When TiSnZrS6 (space group P-31c) is calculated with DFT (LDA) (remark: doubtful: it includes the strain energy of another functional's geometry), the formation energy from the elements is -1.24 eV/atom.
When W$_8$Ta$_2$Zr (space group No. 12) is calculated with DFT-PBEsol, the formation energy from the elements is -0.03 eV/atom.
We ran PET-OMAD-S (machine-learned potential) on Al$_3$Ga$_5$PSb$_7$ (space group No. 25) and found that its formation energy from the elements is -0.14 eV/atom.
When Sn$_4$GeTe$_5$ (space group No. 139) is calculated with DFT-r2SCAN, the formation energy from the elements is -0.20 eV/atom.
We ran N12 on Ni$_3$Mn$_8$Nb (space group No. 156) (remark: doubtful) and found that its formation energy from the elements is 0.01 eV/atom.
When Ru2Pt3Ag3 (space group Pmm2) is calculated with DFT-r2SCAN (remark: doubtful: it includes the strain energy of another functional's geometry), the formation energy from the elements is 0.27 eV/atom.
We ran DFT-PBEsol on Pd$_3$MnLa$_2$P$_4$ (space group No. 115) (remark: not the ground state) and found that its formation energy from the elements is -1.00 eV/atom.
We ran DFT-r2SCAN on PuAl3 (space group Pm-3m) and found that its formation energy from the elements is -0.40 eV/atom. As measured, PuAl3 (phase not stated) has a formation enthalpy of -180.8 kJ/mol.
We ran DFT-HSE06 on LaInS$_2$ (space group No. 166) (remark: doubtful: it includes the strain energy of another functional's geometry) and found that its formation energy from the elements is -0.78 eV/atom.
We ran r2SCAN+rVV10 on LuPt3Ge (space group P4mm) and found that its formation energy from the elements is -0.95 eV/atom.
We ran SevenNet-l3i5 (machine-learned potential) on AuAg$_3$Ti$_4$Zr$_4$ (space group No. 107) and found that its formation energy from the elements is -0.16 eV/atom.
When NbCu$_3$Se$_4$ (space group No. 121) is calculated with DFT-HSE06, the formation energy from the elements is -0.50 eV/atom.
When BeCuGaSe3 (space group Cc) is calculated with PET-OMat-S+D3(BJ) (machine-learned potential), the formation energy from the elements is -0.52 eV/atom.
When Co$_6$ZrGe$_4$Si$_2$ (space group No. 187) is calculated with DFT (LDA) (remark: doubtful: it includes the strain energy of another functional's geometry), the formation energy from the elements is -0.54 eV/atom.
When HgBa$_2$Se$_2$F$_2$ (space group No. 115) is calculated with DFT-HSE06, the formation energy from the elements is -2.49 eV/atom.
When AlSb (space group No. 8) is calculated with r2SCAN-L, the formation energy from the elements is 0.14 eV/atom. Measurements on AlSb (zincblende, F-43m) find a formation enthalpy of -50.4 kJ/mol (298.15 K).
When PbRe$_3$ (space group No. 99) is calculated with rSCAN (remark: doubtful: it includes the strain energy of another functional's geometry), the formation energy from the elements is 0.95 eV/atom.
We ran DFT-PBEsol on Y4Ir3Au (space group P4/mmm) and found that its formation energy from the elements is -0.81 eV/atom.
We ran DFT-PBEsol on Bi3RuMn2O9 (space group C2/m) and found that its formation energy from the elements is -1.24 eV/atom.
When Au3Sn (space group Fm-3m) is calculated with SCAN, the formation energy from the elements is 0.01 eV/atom.
When CaK$_2$Br$_4$ (space group No. 139) is calculated with DFT-r2SCAN, the formation energy from the elements is -2.19 eV/atom.
We ran TPSS on Cr$_3$ZrHf$_2$N$_6$ (space group No. 189) and found that its formation energy from the elements is -0.80 eV/atom.
When Co$_3$Mn (space group No. 194) is calculated with GAM, the formation energy from the elements is 0.06 eV/atom.
When rhombohedral TaCs3SeTe3 (space group R3m) is calculated with DFT (LDA) (remark: doubtful: it includes the strain energy of another functional's geometry), the formation energy from the elements is -0.86 eV/atom.
We ran PET-OMat-S (machine-learned potential) on Sn$_2$V$_3$TiGe$_2$ (space group No. 156) and found that its formation energy from the elements is -0.02 eV/atom.
When SnIrHf (space group No. 62) is calculated with BLYP (remark: doubtful: it includes the strain energy of another functional's geometry), the formation energy from the elements is -0.34 eV/atom.
When Ti4PbSiN2 (space group P2/m) is calculated with DFT-r2SCAN, the formation energy from the elements is -1.07 eV/atom.
We ran SevenNet-0 (machine-learned potential) on Pd$_{12}$VNb$_2$ (space group No. 87) and found that its formation energy from the elements is -0.35 eV/atom.
We ran DFT-HSE06 on Bi$_2$Sr$_2$BaO$_6$ (space group No. 139) and found that its formation energy from the elements is -1.94 eV/atom.
When MnLa$_2$O$_4$ (space group No. 139) is calculated with DFT-r2SCAN, the formation energy from the elements is -3.16 eV/atom.
We ran r2SCAN+rVV10+SOC on Ga$_4$AuAgLa$_2$ (space group No. 38) and found that its formation energy from the elements is -0.65 eV/atom.
When Pd$_5$Pt$_2$Fe$_3$ (space group No. 123) is calculated with WC (remark: doubtful: it includes the strain energy of another functional's geometry), the formation energy from the elements is -0.08 eV/atom.